1. Na₃TeF (Pm3̄m), -2.4% biaxial strain in the (001) plane, other dimensions held: HSE12+SOC calculated smallest direct gap 3.712 eV, elastic strain energy 6.226 meV atom⁻¹, mean in-plane stress σ_∥ (positive = tensile) -2.167 GPa
2. Sr-Ni-In compound SrNi₂In₃ (P6/mmm): BLYP calculated energy band gap 0.00 eV
3. magnesium mercury selenide MgHg₂Se₃ (P6₃mc), on the lattice of MgCd2Se3: DFT-r2SCAN average nearest-neighbor distance 2.617 Å, average Hg-site bond length (4 nearest neighbors) 2.656 Å
4. full-Heusler Ba₂AuSb: vdW-DF3-opt1 atomic volume 33.7 Å3/atom
5. In2CO (R-3m): DFT-r2SCAN unit cell dimension a 3.472 Å, unit cell dimension c 33.97 Å, mass density 7.241 g/cm3, average nearest-neighbor distance 2.237 Å
6. cobalt gallium germanide Co₂GaGe₂ (P3̄m1): PET-OMat-S (machine-learned potential) lowest optical-branch frequency at the BZ center (negative for an imaginary mode) 132.1 cm-1
7. TiNb2Ta2N5 (P3m1), on the lattice of TiNb2Mo2N5: DFT-HSE06 mean density of states in a window of roughly ±0.2 eV centred on E_F 0.180 states/eV per atom
8. cesium copper sulfide CsCuS (P6₃/mmc): r²SCANh calculated smallest direct gap 1.582 eV
9. Hf2ZrGa3Al6 (Fmmm), +1.6% biaxial strain in the (001) plane, other dimensions held: DFT-r2SCAN lowest optical-branch frequency at the BZ center (negative for an imaginary mode) 65.20 cm-1
10. zirconium molybdenum nitride Zr₅MoN₆ (P6̄m2): MS-PBEl atomic volume 11.7 Å3/atom
11. cadmium zinc sulfide CdZn₆S₇ (R3m): DFT-PBEsol bulk modulus B 75 GPa
12. Li (Im3̄m), +1.2% uniaxial strain along [001]: HISS calculated energy band gap 0.00 eV; vs measured: unstrained Li (bcc, Im-3m): band gap = 0 eV (a metal, no gap)
13. molybdenum manganese oxide MoMn₂O₆ (P3̄1m): SevenNet-0 (machine-learned potential) (remark: without LO-TO splitting) highest optical phonon frequency at Γ 598 cm-1
14. In₃As₂Sb (Cmc2₁): DFT-PBEsol bulk modulus B 50 GPa
15. lanthanum aluminum gallium germanide La₆Al₃GaGe₂ (C2): DFT-r2SCAN average distance d_avg from Ga to the 2 nearest atoms 2.624 Å, average distance d_avg from Ge to the 2 nearest atoms 2.623 Å
16. Ti₂N₂S (I4/mmm), on the lattice of Hf2N2S: SG4 lowest optical-branch frequency at the BZ center (negative for an imaginary mode) -155.7 cm-1